[r2SCAN-D4//rev-vdW-DF2] solid CCl3F3Si (SMILES FC(F)(F)[Si](Cl)(Cl)Cl), crystalline molecular solid, C2/m symmetry, primitive-cell Z = 2 (remark: the same calculation in rev-vdW-DF2 missed its lab check on differences between like compounds): static sublimation energy (no vibrations) = 45.5 kJ/mol, sublimation enthalpy at 298 K = 40.6 kJ/mol, D4 dispersion part of the static sublimation energy = 29.7 kJ/mol